When a Ca3Au(010) slab (space group Pnma) (9.7 Å thin film) is calculated with GGA-PBEsol (remark: doubtful), the density of states within about 0.2 eV of the Fermi level is 0.889 states/eV per atom.